DFT results

[r²SCAN] SnInCu₆ in P-6m2: unit-cell edge length a = 5.467 Å, unit cell dimension c = 4.306 Å
[r²SCAN] Au₂Ti in I4/mmm, Mg(Ti) defect, 11.1% Mg: unit-cell edge length a = 3.440 Å, unit cell dimension c = 8.565 Å, ⟨dNN⟩ (dopant site, 10-fold coordination) = 2.830 Å, relative change in mean atomic volume = 0.123 %